Computed values

Calculations on a free-standing Hf0.5Zr0.5O2 slab (parent phase: tetragonal P42/nmc, orientation: (101), cation layers: 5) (indexed on a 3.6 × 3.6 × 5.2 Å cell, Hf and Zr in alternate planes, with 1 H2O taken up on each face per 45 Å² cell) with one-shot HSE06 on r2SCAN+rVV10 orbitals and geometries (remark: this method missed its lab check; sensitive to the arrangement of H; the k-mesh can miss a band edge) yield an ionisation potential from the bulk valence band maximum at the higher-vacuum-level face of 7.95 eV and an ionisation energy I from bulk Ev at the face with lower E_vac of 7.91 eV. With one-shot HSE06 on r2SCAN+rVV10 orbitals and geometries, we obtain for a free-standing (-101) film of 8 cation layers cut from monoclinic (P21/c) HfO2 (with 4 H2O taken up on each face per 35 Å² cell) (remark: not checked against measurements; some molecules are loosely bound and turn easily; sensitive to the arrangement of H; the k-mesh can miss a band edge) a mean ionization potential (IP) of the top and bottom surfaces of 6.87 eV, an electron affinity referenced to the mean vacuum level of the two surfaces of 1.06 eV and a theoretical energy gap (counting any surface states) of 5.81 eV. Calculations on a free-standing ZrO2 slab (parent phase: tetragonal P42/nmc, orientation: (112), cation layers: 8) (indexed on a 3.6 × 3.6 × 5.2 Å cell, with 3 H2O taken up on each face per 37 Å² cell) with r2SCAN+rVV10 (remark: not checked against measurements; it may have no barrier to the lower form; some molecules are loosely bound and turn easily; sensitive to the arrangement of H; only metastable; the k-mesh can miss a band edge) yield a mean ionization potential (IP) of the top and bottom surfaces of 7.28 eV, an electron affinity referenced to the mean vacuum level of the two surfaces of 2.48 eV and a theoretical energy gap (counting any surface states) of 4.80 eV. Calculations on a freestanding anatase-phase (I41/amd) TiO2 nanosheet with (110) faces and 10 cation layers (bare) with one-shot HSE06 on r2SCAN+rVV10 orbitals and geometries (remark: not checked against measurements; the k-mesh can miss a band edge) yield a mean ionization potential (IP) of the top and bottom surfaces of 7.98 eV.